At the DFT (r2SCAN) level, LuHfFe3Ga (P-3m1) shows a V/N of 15 A^3/atom.
According to DFT (r2SCAN), K3NiO2(O2)2 (C2/c) has a ΔH_f of -1.0 eV/atom.